Calculated properties

CdZnSeTe (R3m, No. 160), on the lattice of HgZnSeTe / PBEsol / mean distance to the nearest neighbour: 2.592 Å / mean distance from the Cd site to its 4 nearest neighbours: 2.715 Å
InZn2 (R-3m) / PBEsol / resistivity times mean free path, ρλ (in the basal plane): 8.440 10⁻¹⁶ Ω m² / resistivity times mean free path, ρλ (along c): 10.65 10⁻¹⁶ Ω m²